sinoite (disilicon dinitride oxide), substitutional aluminum impurity at the silicon site neighboring a substitutional phosphorus impurity at the silicon site by HSE → (+/0) charge transition level above the VBM 0.22 eV, (+/0) charge transition level below the CBM 6.39 eV, (0/2-) charge transition level above the VBM 5.40 eV, (0/2-) charge transition level below the CBM 1.21 eV
Na$_{4}$Ge$_{2}$Se$_{5}$ [P-1], (001) face, outermost layer half a plane of Na, subsurface Se, from the bulk band edges by r2SCAN+rVV10 → E$_{vac}$ − E$_{VBM}$ 4.83 eV
rocksalt titanium nitride, nitrogen vacancy hopping, path: the easiest by r2SCAN on a learned potential's paths → E$_{mig}$ 3.67 eV
rock-salt MnN [Fm-3m], neutral Mn vacancy, Mn-rich by r²SCAN → ΔE$_{f}$ 1.95 eV
In$_{6}$W$_{0.75}$Te$_{0.25}$O$_{12}$ [R-3], random mixed crystal by r²SCAN → mean atomic volume 12.3 Å^3/atom
C$_{4}$H$_{4}$BrN$_{2}$NaO$_{3}$ [C2/c], oxygen monovacancy, site 8f at 0.15 0.12 0.37 by r2SCAN+rVV10 with HSE06 band edges (remark: further charges may be stable) → ZPL energy for electron capture by the +1 charge state 4.14 eV, lattice relaxation energy for electron capture by the +1 charge state 1.16 eV, mean phonon energy ħω for electron capture at q = +1 132 meV, classical energy barrier to non-radiative electron capture by the defect in charge state +1 1.91 eV, peak emission energy E$_{em}$ for electron capture at charge +1 (if radiative) 2.98 eV, FWHM at 300 K of the luminescence from electron capture by a centre of charge +1 0.93 eV
LiTaO2 [P63/mmc], Ta vacancy by r2SCAN with HSE06 band edges → FWHM at 300 K of the luminescence from electron capture by a centre of charge -1 0.42 eV
Zn$_{2}$Ta [P6$_{3}$/mmc], (10-10) face, outermost layer half a plane of Zn, subsurface 2 Zn and Ta$_{2}$Zn by r²SCAN → surface formation energy 2.13 J m-2
beta-Ga2O3 [C2/m], Be on Ga's site next to Ca on Ga's site by PBE0 (remark: the host may rearrange around Be_Ga–Ca_Ga(+1)) → complex binding energy (energy released on pairing) for Be$_\text{Ga}^{•}$ + Ca$_\text{Ga}^{×}$ ⇌ (Be$_\text{Ga}$-Ca$_\text{Ga}$)$^{•}$ 1.20 eV
wolframite-type scandium tantalate [P2/c], substitutional chlorine impurity at the oxygen site, site 4g at 0.24 0.12 0.59 by r2SCAN with HSE06 band edges (remark: further charges may be stable) → full width at half maximum of the emission band at 300 K for hole capture at charge 0 0.69 eV
PbTiO3 [C2/c], Ni on Ti's site, site 4e at 0 0.7 0.25 by HSE (remark: further charges may be stable) → (4+/2+) charge transition level above the VBM 0.23 eV, (4+/2+) charge transition level below the CBM 3.62 eV, (2+/0) charge transition level above the VBM 0.56 eV, (2+/0) charge transition level below the CBM 3.30 eV, (0/-) charge transition level above the VBM 1.09 eV, (0/-) charge transition level below the CBM 2.76 eV
Ni$_{3}$Y$_{2}$Si$_{5}$ [Ibam], neutral nickel monovacancy, site 4a at 0 0 0.25, Ni-rich by r²SCAN → ΔE$_{f}$ 2.09 eV
B$_{0.923}$Ga$_{0.077}$N [F-43m], random mixed crystal by r²SCAN → heat of formation -1.16 eV per atom
CuRhMg$_{4}$ [I422], (101) face, outermost layer Mg, subsurface Cu and, on the other side, outermost layer Mg, subsurface Rh by r²SCAN → mean E$_{surf}$ 1.18 J m-2, mean direction-averaged surface stress (tensile positive) 0.4 N/m
ZnTbCsSe$_{3}$ [Cmcm], substitutional nitrogen impurity at the selenium site, site 4c at 0 0.95 0.25 by DD-RSH-CAM (remark: further charges may be stable; 4f levels left out) → (+/0) charge transition level above the VBM 0.27 eV, (+/0) charge transition level below the CBM 3.31 eV, (0/-) charge transition level above the VBM 0.86 eV, (0/-) charge transition level below the CBM 2.72 eV
HfZrO4 [Pc], Al on Zr's site next to Si on Hf's site, an ordered alloy by HSE (remark: the host may rearrange around Al_Zr–Si_Hf(+1)) → μ$_{spin}$(q = +1) 2 μ_B